First-principles data

r2SCAN+rVV10 predicts that Ga-doped wurtzite Al0.75Sc0.25N with Ga on 16.7% of cation sites ((0001) growth plane, +1% biaxial strain, disorder represented by a single quasi-random Al28Sc12Ga8N48 supercell) (remark: not checked against measurements) has a lattice constant a of 3.260 Å and a lattice constant c of 5.002 Å.
optB88-vdW//rev-vdW-DF2 gives the dissociation of adsorbed CH2NCH into adsorbed CH2N and CH on the Si-terminated TaSi2(10-12) surface (remark: the same calculation in rev-vdW-DF2 missed its lab check; the surface itself rearranges; the barrier may be far too high, as the path may not begin at the reactant's lowest pose) an activation barrier from the adsorbed reactant of 1.01 eV.
TASK gives interstitial H near the interface of pseudomorphic Si0.75Ge0.25 on Si(001) (4.1 Å into the Si from interface 1, bonded to 2 Si at charge +1, bonded to 1 Si at charge -1) (remark: one site in one model; its depth differs with its charge; the same calculation in HSE06 missed its lab check) a transition level above valence band of Si0.75Ge0.25 (+1/-1) of 0.40 eV.
r2SCAN meta-GGA predicts that a free-standing 0.18 nm thick (111) film of Mo [Im-3m] (2 atomic layers, 300 K, current along [1-21]) (remark: not checked against measurements; magnetic here, unlike the bulk, perhaps spuriously; gapped, so only thermal carriers conduct and the value is very unsure) has a ballistic conductance per width of 0.000 G₀/nm, a ballistic conductance per cross-sectional area of 0.000 ×10¹⁵ S/m², a ratio to the bulk's ballistic conductance per area of 0.000 and a ratio to the bulk's conductivity (at the same constant relaxation time) of 0.000.
scalar-relativistic LDA gives the B + Br system (two neutral atoms in free space) (lowest-energy electronic solution found, vs. two non-interacting atoms) (remark: not checked against measurements) an interaction energy (1.5 Å apart) of -3.126 eV and an interaction energy (1.6 Å apart) of -4.417 eV.
HSE06 on r2SCAN geometries predicts that an O atom (bonded to 1 In and 2 Zn at 1.85 to 2.12 Å) in amorphous InGaZnO4 with a low mass density of 5.24 g cm⁻³ (no defects, quench #1) (remark: such values missed their lab check; a learned potential made the glass) has a quadrupole coupling C_Q of ¹⁷O of 4.76 MHz.
ωB97M-V//ωB97X-D3(BJ) predicts that gaseous MoI4 (name: molybdenum tetraiodide) (remark: not checked against measurements; unsure, as CCSD(T) disagrees) has a vertical ionization energy of 8.19 eV and an adiabatic ionization energy of 8.21 eV.
HSE06-D3(BJ)//r2SCAN+rVV10 with a CCSD(T) cluster correction gives the etch step (*O)3Si(OH) + HF(g) → (*O)2SiF(OH) + *OH (HF breaking the Si-O back bond) on amorphous SiO2 with 2.1 OSiMe3 and 2.1 OH per nm² (at the Si that starts bonded to O at 1.60, O at 1.61, O at 1.62 and O at 1.65 Å, whose 1.60 Å bond breaks, 1.45 nm² cell) (remark: r2SCAN+rVV10 missed its lab check on barriers; one patch of a glass that a learned potential made; one site of one small amorphous model) an activation barrier (from the adsorbed state) of 1.58 eV, a transition-state energy (relative to the separated reactants) of 1.20 eV and a reverse barrier of 0.58 eV.
r2SCAN meta-GGA predicts that hydrogen interstitial (H_i) in amorphous Ga-Zn oxide with Ga:Zn = 1:1 (H bound to a pair of Zn atoms at distances of 1.68 and 1.73 Å, q = -1, no O closer to H than the one at 2.52 Å) (remark: a learned potential made the glass; this method's wavenumbers just missed their lab check) has a highest harmonic wavenumber of H of 1380 cm-1 and a Bader charge of H of -0.43 e.
r2SCAN-D4/SMD//B3LYP-D4 with no outer waters predicts that the aqueous conversion of [Ge(C6H5O7)(OH)2(H2O)]⁻ (octahedral, singlet, ligand bound by 1 alcohol O and 2 carboxyl O, protonated at carboxyl O) to [Ge(C6H6O7)(OH)3]⁻ (trigonal bipyramidal, singlet, ligand bound by 1 alcohol O and 1 carboxyl O, protonated at carboxyl O ×2) (balanced by liquid water; ligand, in any protonation state: citrate) (remark: not checked against measurements) has a standard Gibbs energy change at 25 °C of 7.9 kJ/mol.
r2SCAN meta-GGA gives a Zn atom (neighbours O at 1.93, 1.94, 2.00 and 2.01 Å; nearest metal Zn at 2.95 Å; 4.66 Å from the defect) at an O vacancy (charge +1; the missing O was bonded to 1 Ga and 3 Zn; nearest metals Zn at 1.7 Å, Zn at 2.0 Å, Zn at 2.6 Å, Ga at 2.7 Å and Ga at 3.4 Å) in amorphous multicomponent oxide with In, Ga and Zn cations in a mole ratio of 1:3:6 (remark: not checked against measurements; a learned potential made the glass; the isotropic part lacks core polarization; this form is never the stable one in HSE06) an isotropic ⁶⁷Zn hyperfine coupling of 7.3 MHz, a principal ⁶⁷Zn hyperfine value (smallest in size) of 6.9 MHz, a principal ⁶⁷Zn hyperfine value (middle in size) of 6.9 MHz and a principal ⁶⁷Zn hyperfine value (largest in size) of 8.2 MHz.
r2SCAN meta-GGA predicts that Zn diffusing by the vacancy mechanism in HfN [Fm-3m] (Hf-site substitutional–vacancy pair, vacancy also on the Hf site) (remark: not checked against measurements) has a solute-vacancy binding energy (positive if they attract) of 0.10 eV.
r2SCAN ΔSCF on r2SCAN+rVV10 geometries predicts that a surface Hf atom (bonded to 6 O, and to Cl of the adsorbate; 1.3 Å below the adsorbate-free surface's top heavy atom) beside reacted HCl (split into Cl (on Hf) and H (on O)) on clean (-111)-oriented monoclinic HfO2 surface (θ = 0.76 nm⁻²) (remark: its lab check passed, but had no case like this; its calibration, in a metal, may not carry over; other products may be lower; less sure for a transition metal in a compound) has a core-level Hf 4f7/2 binding energy (from the vacuum level of the adsorbate-free surface, calibrated to one measured line) of 21.68 eV.
rev-vdW-DF2 gives an ordered monolayer of the thiol C12H26S (R-SH → RS* + H*, R = dodecyl, H* on a surface anion) on bare (101) surface of anatase TiO2 (packing density 3.45 molecules/nm², 2 per supercell) (remark: not checked against measurements; protons moved, so the layer isn't quite the equation's product) a reaction energy per molecule (from the uncoated surface and the gas, negative if favourable) of -1.67 eV and a reaction energy per area (from the uncoated surface and the gas, negative if favourable) of -5.8 eV/nm².
HSE06 hybrid DFT predicts that interstitial H near the interface of amorphous HfO2 on amorphous SiO2 (0.4 Å into the amorphous SiO2 from interface 2, bonded to 1 O at charge +1, bonded to 1 Si at charge -1) (remark: one site in one model; a metastable level; the H stays a proton, with its electrons on the stack's own atoms; not converged with the cell's size; its depth differs with its charge; this method missed its lab check) has a transition level above valence band of amorphous HfO2 (0/-1) of 2.29 eV, a transition level below conduction band of amorphous HfO2 (0/-1) of 3.26 eV, a transition level above valence band of amorphous SiO2 (0/-1) of 2.76 eV and a transition level below conduction band of amorphous SiO2 (0/-1) of 4.71 eV.
r2SCAN+rVV10 predicts that the reaction Cl(g) + H* → HCl(g) (abstraction by a radical) at a surface Si atom at a step's edge on H-covered 4H-SiC(000-1) with bilayer steps (2.62 nm² cell) (remark: a carrier lies partly on the slab's underside; the surface has already gained unpaired spins) has a zero-point correction to the adsorption energy before reaction of -0.08 eV.
PBEsol on HSE06 geometries gives a P vacancy defect in GaP (charge -2, spin 1/2, about C2 symmetry, nucleus: Ga with 3 P at 2.41 to 2.57 Å and 1 Ga at 2.84 Å, with the most spin, mean of 2 alike) (remark: this charge is never the stable one) a net spin on the atom (in its Voronoi cell) of 0.140 electrons.
DFT (PBEsol) predicts that a P atom occupying a Si lattice site in MnP-type NiSi [Pnma] (remark: not checked against measurements) has a change in formation energy at a hydrostatic volume change of -1.5% of -6 meV, a change in formation energy at a hydrostatic volume change of +1.5% of 6 meV, a change in formation energy at -2% biaxial strain in the (001) plane of 2 meV, a change in formation energy at +2% biaxial strain in the (001) plane of 2 meV, a change in formation energy at -1% strain under uniaxial stress along [100] of 0 meV and a change in formation energy at +1% strain under uniaxial stress along [100] of 0 meV.
a collision-limit estimate on r2SCAN-D4//PBE0-D3(BJ) predicts that the gas-phase reaction InBr3(NH2Me) → InBr3 + MeNH2 (remark: not checked against measurements) has a log10 of an upper bound on the high-pressure rate constant in s⁻¹ (200 °C) of 3.9, a log10 of an upper bound on the high-pressure rate constant in s⁻¹ (300 °C) of 6.4 and a log10 of an upper bound on the high-pressure rate constant in s⁻¹ (400 °C) of 8.1.
HSE06 + Boltzmann transport with a constant mean free path predicts that LuTl3 [Pm-3m] (r2SCAN-optimized geometry) (remark: the same calculation in r2SCAN missed its lab check) has an apparent carrier density from the size of the mean Hall coefficient at 295 K of 23.9 ×10²² cm⁻³ and a Hall mobility at 295 K per nm of mean free path of 0.246 cm²/(V s).
ωB97M-V//ωB97X-D3(BJ) gives the gas-phase dissociation ZrCl4(NCMe)⁺ → ZrCl3(NCMe)⁺ + Cl (NCMe: acetonitrile) (remark: not checked against measurements) a dissociation energy at 0 K of 0.91 eV.
HSE06 on r2SCAN+rVV10 geometries predicts that monoclinic (P21/c) HfO2 with La on 6.25% of the cation sites and Mo on 3.12% of the cation sites (stress-free, one quasi-random Hf29La2MoO64 cell) (remark: not checked against measurements) has an energy relative to the polar Pca21 phase of -46.2 meV per formula unit.
r2SCAN meta-GGA predicts that the Σ27 (552)[1-10] symmetric tilt grain boundary in fcc Al has a radius of the largest interstitial hole, to the nearest nucleus of 2.20 Å.
B3LYP-D4/C-PCM with no outer waters gives aqueous [MoF(OH)5]²⁻ (octahedral, triplet) a O-H bond length of the most positive H of 0.970 Å, a zero-point energy of 168.9 kJ/mol and a coordination number of Mo of 6.